- monoclinic Si₅C₃ [Pm], under uniaxial strain of +2% in the [100] direction: r2SCAN volume 12.9 Å³ per atom
- tetragonal HfTeF₂ [P4/mmm], biaxial ε∥ = -1%, (001) plane: PBEsol (remark: doubtful) lattice constant a 4.063 Å
- NiO₈Cl₂, 2D sheet, isotropic in-plane strain of +1%: r2SCAN electron affinity 5.67 eV
- tetragonal GaHgSeTe [P4/mmm]: LDA theoretical band gap 0.00 eV
- L10 PdNi, strained +2.4% in shear between [100] and [001]: PBE magnetic moment 0.52 μB per atom
- cubic Ag₂SeBr₆ [Fm3̄m]: PBEsol formation energy -0.08 eV per atom
- triclinic LaYSiGeO₇ [P1], (010)-plane biaxial strain: +3.6%, cell clamped out of plane: HSE06 theoretical band gap 5.86 eV
- trigonal BiCuPCl [P3m1]: PET-MAD-S 1.6+D3(BJ) (machine-learned potential) lowest optical phonon at the zone centre (negative if imaginary) 52.49 cm⁻¹
- GeSc4Te7 [P-3m1]: rev-vdW-DF2 hole mass (harmonic mean over directions) 0.368 m_e
- YTiZr2 [P3m1]: MACE-MPA-0 (machine-learned potential) elastic constant C44 26.84 GPa
- wurtzite GaN [P63mc], -1% biaxial strain in the (0001) plane: PBEsol strain normal to the (0001) plane 0.479 %
- In3Te4 [Fd-3m]: r²SCAN+D4 (remark: doubtful: it includes the strain energy of another functional's geometry) formation energy -0.35 eV per atom